DFT results

[LDA] α-Bi₂Se₃, two-dimensional crystal, N = 2 layers: EA = 5.39 eV
[GGA-PBEsol] monoclinic GaInO₃ (C2/m), Sn_Ga, 1 out of 6: theoretical widest gap in the density of states around E_F = 0.848 eV, theoretical E_LUMO − E_HOMO = 0.000 eV [measured: undoped GaInO3 (β-Ga2O3 type, C2/m): band gap 3.3 eV (approximate)]
[GGA-PBE] Ga2Al3As5 (Imm2), (100) surface, 8.1 Å film (remark: doubtful: the k-points may have missed a band edge, or a crossing of bands): EA = 4.03 eV
[LDA] Mg2TiSnO6 (R3), neutral H interstitial, 40-atom cell, from the pure elements (remark: doubtful: it includes the strain energy of another functional's geometry): defect formation energy = 1.10 eV
[GGA-PBE] CuW (P4/mmm), (110) face, film thickness 3.7 Å: density of electronic states g(E) within roughly 0.2 eV on either side of the Fermi level = 0.600 states/eV per atom
[GGA-PBE] RuCoAl4 (R-3m), neutral Al vacancy (10-fold site), 24-atom cell, from the pure elements (remark: doubtful: it includes the strain energy of another functional's geometry): defect formation energy = 1.92 eV
[SevenNet-0 (machine-learned potential)] Sc3Al2InN6 (Cm): formation enthalpy = -1.28 eV per atom
[GGA-PBEsol] Sb2O3 (Pccn), (001) surface, 10.8 Å film: E_vac − E_VBM = 5.38 eV
[PBE+D3(BJ)] ordered GaSe₀.₅S₀.₅ (P-3m1), two-dimensional crystal, N = 4 layers: E_vac − E_VBM = 5.34 eV
[GGA-PBE] WMoSi4 (C2/m): K_0 = 212 GPa
[GGA-PBEsol] HfTi2GeO8 (C222): theoretical widest gap in the density of states around E_F = 2.437 eV, theoretical E_LUMO − E_HOMO = 2.437 eV
[HSE06@PBE] Bi₂Sb₂Se₃Te₃ (Cm), two-dimensional crystal, N = 2 layers: theoretical E_g^dir = 0.674 eV